- wurtzite GaN (P63mc), Fe on Ga's site next to interstitial Be, charge +1, spin 2, about Cs symmetry, nucleus: Ga with 4 N at 1.92 to 1.96 Å, 3.15 Å from the atom with the most spin, mean of 2 alike: HSE06 quadrupole coupling eQVzz/h of ⁶⁹Ga 7.19 MHz, field-gradient asymmetry η 0.76, net spin on the atom (in its Voronoi cell) 0.009 electrons, net s spin on the atom (in its PAW sphere) 0.002 electrons, net p spin on the atom (in its PAW sphere) 0.005 electrons, net d spin on the atom (in its PAW sphere) 0.003 electrons
- beta-Ga2O3, O–In defect pair (O_{i}–In_{Ga}), charge -1, spin 1/2, on the Ga site with 6 O at a mean 2.00 Å, about C1 symmetry, nucleus: Ga with 6 O at 1.85 to 2.10 Å, 3.36 Å from the atom with the most spin: DD-PBE0 on HSE06 geometries (remark: this charge is never the stable one) quadrupole coupling eQVzz/h of ⁶⁹Ga -25.7 MHz, net spin on the atom (in its Voronoi cell) -0.002 electrons